Calculated properties

compound; space group; case; method; remark; result
cubic NbOs; Pm-3m, no. 221; -; PBE; -; formation energy per atom -0.11 eV per atom
orthorhombic TaO(AsO4); Pca21, no. 29; -; r2SCAN; -; "density 5.29 g/cm³; formation energy with respect to competing phases -58 meV atom⁻¹; cohesive energy 5.80 eV per atom"
cubic LiAlS2; F-43m, no. 216; P on the S site; the study of a defect (r2SCAN, against HSE06's band edges, with one trapped carrier's self-interaction removed); -; defect formation energy at mid-gap under the most favorable growth conditions -0.81 eV
half-Heusler YPdSb; F-43m; (100) surface, another cut; r2SCAN+rVV10; may be polar; E_surf 1.35 J/m2
cubic Laves phase PrMg2; -; H interstitial; PBE; 4f moments left out; "H binding energy (one added atom) 0.40 eV; relaxation volume Ω_rel of an interstitial hydrogen atom 3.4 Å^3; change in the cell's net magnetic moment due to a single hydrogen interstitial 0.00 μB"
(010) orthorhombic BaThO3 surface; Pnma, no. 62; -; r2SCAN+rVV10; -; E_surf 1.15 J/m2
(11-21) hexagonal YOsSi surface; P-62m, no. 189; -; PET-MAD, on structures that it relaxed and DFT didn't; on the YSi side of (11−21), nearest to Os and Si; "dissociation barrier of adsorbed N2 (MLIP, on MLIP-relaxed structures) 1.31 eV; transition-state energy for N2 dissociation (MLIP energies and geometries) -0.04 eV; N2 dissociation final-state energy EFS (adjacent fragments, ML potential energies and geometries) -0.69 eV"
monoclinic BaTa2O3(AsO4)2; Cm, no. 8; -; DD-r2SCANH with spin-orbit coupling; -; theoretical band gap 6.09 eV
tetragonal HoNi2Si2; I4/mmm, no. 139; -; r2SCAN; -; "density 7.70 g/cm³; formation energy with respect to competing phases -58 meV atom⁻¹; N(EF) 0.59 per eV per atom"
InSiS3; C2/m; (001) surface; HSE06, with the vacuum from r2SCAN+rVV10; -; "HSE06 ionization potential of the most stable surface 6.67 eV; EA (HSE06) 4.25 eV"
(210) orthorhombic HfPt2 surface; Pnma, no. 62; -; r2SCAN; -; WF 4.66 eV
HS–Si(O)–S–Si–Cl dimers; -; -; PBE; -; "combined strain and steric hindrance energy 1.61 eV per dimer; electron removal energy 5.19 eV"